DFT results

compound, case, theory, remark, ground-state Bader charge of Al [e], "Bader charge on core-ionised Al, counting the hole's positive charge [e]"
bare Al(111) slab, "surface Al atom (bonded to 8 Al, and to Mo of the adsorbate; 0.1 Å below the adsorbate-free surface's top heavy atom) beside reacted MoF6 (split into F4Mo (on Al) and 2 × F (on Al)), surface coverage 0.91 nm⁻²", r2SCAN on r2SCAN+rVV10 geometries, other products may be lower, 0.48, -1.32